AsLaO3 (P21/m) | HSE06 | magnetization M: 0.00 μB/atom
GeSe2Sr4 (I-42d) | r2SCAN | magnetization M: 0.00 μB/atom
alphaII-O5PV | r2SCAN | magnetization M: 0.00 μB/atom
B8Hf5In2 (C2/m) | r2SCAN | magnetization M: 0.00 μB/atom